First-principles data

crystal	space group	case	theory	As-Zn bond length (2 nearest Zn atoms) [angstrom]	radial force constant kr between As and each of its 2 nearest Zn neighbours [eV/Å²]	separation between arsenic and its 3rd closest neighbouring zinc atom [angstrom]	As–Zn stretching force constant for the 3rd nearest Zn atom [eV/Å²]	interatomic distance r(As–Zn) to the 4th closest Zn atom [angstrom]	As–Zn stretching force constant for the 4th nearest Zn atom [eV/Å²]
wurtzite ZnO	P63mc	As on O's site, neutral, 1 unpaired electron	r2SCAN meta-GGA	2.31	7.3	2.32	6.5	2.35	5.1